First-principles data

OH-terminated amorphous SiO2 (4.1 OH nm⁻²), band of the wag of CH2 bonded to C and N (mixed with the umbrella of CH3 bonded to C; twist of CH2 bonded to C and N; one mode per cell) at the reacting site after the step O-H* + (O)2Hf(NEtMe)2* → (O)3Hf(NEtMe)* + HNEtMe (earlier: Hf(NEtMe)4 binds at O-H and loses NEtMe as HNEtMe, then the grafted group loses NEtMe as HNEtMe to another O-H), in-plane cell area of 1.5 nm² | DFT-PBEsol (remark: not checked against measurements; one small patch, and a learned potential made the glass; the product may have lower forms; rough, from few k-points) | infrared intensity per cell, sum of the two in-plane polarizations 1.6 km/mol
hydroxylated monoclinic (-111) HfO2 with surface densities of 2.3 × 10¹⁴ cm⁻² terminal OH, 2.3 × 10¹⁴ cm⁻² bridging OH and 2.3 × 10¹⁴ cm⁻² H2O, N atom (in C6H19HfN3; bonded to 2 C and Hf, and to Hf of the surface) of reacted Hf(NMe2)4 (split into C6H19HfN3 (with H from the slab, on Hf and O) and C2H7N (with H from the slab, with no bond to the surface)), adsorbate coverage of 0.76 per nm² | r²SCAN+rVV10 (remark: other products may be lower) | shortest N–C bond length 1.46 Å | distance from N to its farthest bonded C neighbor 1.47 Å | N-Hf bond distance 2.21 Å | length of the N-Hf bond to the substrate 2.38 Å | vertical position with respect to the top non-H surface atom prior to adsorption 0.4 Å